Within r2SCAN with HSE06 band edges, a-HfO2 covered by OsSi (remark: a learned potential made the glass; doubtful) is found to have a hole barrier of 3.85 eV. Within r2SCAN+rVV10 with HSE06 band edges, the 1L MoTe2/AuIn2(111) interface (remark: this method failed a lab check: a barrier's change between two contacts, against spectra) is found to have an electron barrier of 0.539 eV and a hole barrier of 0.837 eV. LiPd(10-10)/LaYO3(100) was studied in r2SCAN+rVV10 (remark: this method failed a lab check: work of separation), where its work of separation equals 1.49 J/m². the Ga0.8125Al0.1875N/In0.25Al0.3125Ga0.4375N heterojunction, pseudomorphic on Ga0.8125Al0.1875N(0001) was studied in HSE06 + spin-orbit coupling (remark: this method failed a lab check: barrier for holes), where its hole barrier from the first layer into the second equals -0.145 eV. the interface between Bi and AlSb(110) was studied in r2SCAN, where its interface energy equals 0.632 J/m². Fm-3m Cu(100) on I4/mmm Ba4Sb2O(001) was studied in r2SCAN+rVV10, where its shortest distance across equals 2.76 Å and its interface dipole equals 1.96 eV. monolayer WSe2 on Ir(110) was studied in r2SCAN+rVV10 with HSE06 band edges (remark: this method failed a lab check: a barrier's change between two contacts, against spectra), where its electron barrier equals 0.947 eV and its hole barrier equals 0.802 eV. BaMgF4(010) with an Al(100) overlayer was studied in r2SCAN+rVV10 with HSE06 band edges (remark: this method failed a lab check: a barrier's change between two metals on one substrate), where its electron barrier equals 2.36 eV and its hole barrier equals 7.11 eV. Mo(110) deposited on Al2O3(0001) (corundum structure) was studied in r2SCAN+rVV10, where its spacing equals 2.21 Å. Within r2SCAN+rVV10, Cu(110)/Te(10-10) (remark: this method failed a lab check: work of separation) is found to have a work of separation of 1.82 J/m². orthorhombic FeCo2Ge3 (space group Cmmm) (partner: sapphire(0001), face: (0 0 1)) was studied in PBEsol, where its work of adhesion to sapphire(0001) by PBEsol equals 0.87 J/m². Within r2SCAN+rVV10 with HSE06 band edges, Pm-3m SrHg(100) on I-42d CdSiAs2(101) (remark: this method failed a lab check: a barrier's change between two metals on one substrate) is found to have an electron barrier of 0.447 eV and a hole barrier of 1.01 eV. Within r2SCAN+rVV10 with HSE06 band edges, DyNiSb(110) with a La2Zr2O7(110) overlayer (remark: 4f levels left out) is found to have a valence offset (film less substrate) of -3.88 eV and a conduction offset (film less substrate) of 1.23 eV. NiSi(111)/Ru(10-11), lattice match 2 was studied in r2SCAN+rVV10, where its work of separation equals 5.15 J/m², its shortest distance across equals 2.29 Å and its contact potential equals -0.230 eV. R-3m RbErO2(10-14) on R3m GeTe(11-20), fit 2 was studied in r2SCAN+rVV10, where its work of separation equals 0.690 J/m², its shortest distance across equals 1.78 Å and its interface dipole equals -2.39 eV. the Ga0.5625In0.4375Sb/Al0.875In0.125Sb heterojunction, pseudomorphic on Al0.25Ga0.75Sb(001) was studied in HSE06 + spin-orbit coupling, where its electron barrier from the first layer into the second equals 0.595 eV, its hole barrier from the first layer into the second equals 0.460 eV, its calculated first layer's gap equals 0.319 eV and its calculated second layer's gap equals 1.37 eV.